| Formula | Case | Theory | Remark | Result |
|---|---|---|---|---|
| otherwise H-covered Si(110) | band of the Si-H stretch of SiH bonded to two Cl and Ge (one mode per cell) at the reacting site after the step SiHCl3(g) → SiHCl2* + Cl* (at two bonded surface atoms (bare Ge and bare Ge)), 1.3 nm² cell | GGA-PBEsol | the product may have lower forms | average length of the bonds undergoing the stretching vibration 1.491 Å |
| hydroxylated α-Al2O3(0001), with 15.3 bridging OH per nm² | band of the Mo-F stretch of F bonded to Mo (the higher in wavenumber of 2 such; one mode per cell) at the reacting site after the step O-H* + MoF6 → O-MoF5* + HF, 1.4 nm² cell | GGA-PBEsol | the product may have lower forms | average length of the bonds undergoing the stretching vibration 1.872 Å |
| hydroxylated bixbyite In2O3(111), with 3.4 bridging OH per nm² | band of the antisymmetric Si-C stretch of CH3 bonded to Si (mixed with the rock of CH3 bonded to Si; one mode per cell) at the reacting site after the step O-H* + SiMe3(NMe2) → O-SiMe3* + HNMe2, 1.8 nm² cell | rev-vdW-DF2 | the product may have lower forms | average length of the bonds undergoing the stretching vibration 1.880 Å |
| β-Si3N4(0001) with 6.0 NH2 and 6.0 NH per nm² | band of the N-H stretch of NH bonded to two Si (one mode per cell) at the reacting site after the step N-H* + Hf(OMe)4 → N-Hf(OMe)3* + MeOH, 1.5 nm² cell | GGA-PBEsol | the product may have lower forms | average length of the bonds undergoing the stretching vibration 1.026 Å |
| clean (0001) surface of cobalt | band of the Co-O stretch of O bonded to three Co and Mo (mixed with the Mo-O stretch of O bonded to three Co and Mo; one mode per cell) at the reacting site after the step MoOCl4 → MoOCl3* + Cl*, cell area 0.8 nm² | r2SCAN+rVV10 | the product may have lower forms | average length of the bonds undergoing the stretching vibration 1.973 Å; Cartesian spring constant between the bonded atoms along the internuclear axis 5.4 eV/Å²; contribution of the assigned motion to the band 61 % |
| clean (111) surface of aluminum | band of the symmetric C-H stretch of CH3 bonded to Al (one mode per cell) at the reacting site after the step SiMe3* → SiMe2* + Me* (earlier: SiMe3(NMe2) dissociates at its bond to NMe2), cell area 1.1 nm² | GGA-PBEsol | the product may have lower forms | average length of the bonds undergoing the stretching vibration 1.106 Å |
| clean (111) surface of rhodium | band of the Co-C stretch of C bonded to Co, O and three Rh (mixed with the symmetric Rh-C stretch of C bonded to Co, O and three Rh; the higher in wavenumber of 2 such; one mode per cell) at the reacting site after the step CoCp(CO)2 → Co(C5H5)(CO)* + CO*, cell area 1.0 nm² | GGA-PBEsol | the product may have lower forms | average length of the bonds undergoing the stretching vibration 1.824 Å |
| clean (0001) surface of ruthenium | band of the Ru-O stretch of O bonded to Mo and Ru (mixed with the Mo-Cl stretch of Cl bonded to Mo; one mode per cell) at the reacting site after the step MoO2Cl2 → MoOCl2* + O*, cell area 1.0 nm² | r2SCAN+rVV10 | the product may have lower forms | average length of the bonds undergoing the stretching vibration 2.109 Å; Cartesian spring constant between the bonded atoms along the internuclear axis 5.2 eV/Å²; contribution of the assigned motion to the band 79 % |
| amorphous SiO2 with 4.1 OH/nm² | band of the Si-O stretch of OH bonded to Si (the higher in wavenumber of 2 such; one mode per cell) at the reacting site before the step O-H* + O-HfI3* → (O)2HfI2* + HI (earlier: HfI4 binds at O-H and loses I as HI), cell area 1.5 nm² | GGA-PBEsol | one small patch, and a learned potential made the glass | average length of the bonds undergoing the stretching vibration 1.599 Å |
| OH-covered monoclinic HfO2(-111) (2.3 terminal OH nm⁻², 2.3 bridging OH nm⁻²) | band of the antisymmetric C-H stretch of CH3 bonded to C (2 modes per cell) at the reacting site after the step O-H* + Ru(EtCp)(dmpd) → O-Ru(EtCp)* + Hdmpd (dmpd = 2,4-dimethylpentadienyl), cell area 1.3 nm² | GGA-PBEsol | the product may have lower forms | average length of the bonds undergoing the stretching vibration 1.103 Å |
| Si0.5Ge0.5(100) surface with OH on the dimer Si and H on the dimer Ge, in a zigzag pattern along each row | band of the symmetric Mo-O stretch of O bonded to Mo (one mode per cell) at the reacting site after the step O-H* + MoO2Cl2 → O-MoO2Cl* + HCl, cell area 1.2 nm² | GGA-PBEsol | one random arrangement of the alloy; the product may have lower forms | average length of the bonds undergoing the stretching vibration 1.703 Å |
| W(110), with half a layer of O in threefold hollows (2×1) | band of the antisymmetric C-H stretch of CH3 bonded to N (3 modes per cell) at the reacting site after the step SiMe3(NMe2) → SiMe3* + NMe2*, 1.1 nm² cell | GGA-PBEsol | the product may have lower forms | average length of the bonds undergoing the stretching vibration 1.106 Å |
| amorphous InGaZnO4 with 6.9 OH per nm² | band of the Ga-F stretch of F bonded to Ga and W (mixed with the Zn-O stretch of OH bonded to two Zn; one mode per cell) at the reacting site before the step O-H* + O-WF5* → (O)2WF4* + HF (earlier: WF6 binds at O-H and loses F as HF), 1.2 nm² cell | rev-vdW-DF2 | one small patch, and a learned potential made the glass | average length of the bonds undergoing the stretching vibration 1.968 Å |
| bare InP(110) | band of the antisymmetric N-C stretch of CH3 bonded to N (one mode per cell) at the reacting site after the step SiMe3(NMe2) → SiMe3* + NMe2*, 1.5 nm² cell | r2SCAN+rVV10 | the product may have lower forms | average length of the bonds undergoing the stretching vibration 1.445 Å; Cartesian spring constant between the bonded atoms along the internuclear axis 20.9 eV/Å² |
| clean (0001) facet of hexagonal La2O3 | band of the symmetric C-H stretch of CH3 bonded to N (one mode per cell) at the reacting site after the step SiMe3(NMe2) → SiMe3* + NMe2*, cell area 1.2 nm² | rev-vdW-DF2 | the product may have lower forms | average length of the bonds undergoing the stretching vibration 1.113 Å |
| clean (111) surface of platinum | band of the Mo-O stretch of O bonded to Mo and Pt (one mode per cell) at the reacting site after the step MoO2Cl2 → MoO2Cl* + Cl*, cell area 1.1 nm² | r2SCAN+rVV10 | the product may have lower forms | average length of the bonds undergoing the stretching vibration 1.768 Å; Cartesian spring constant between the bonded atoms along the internuclear axis 30.6 eV/Å² |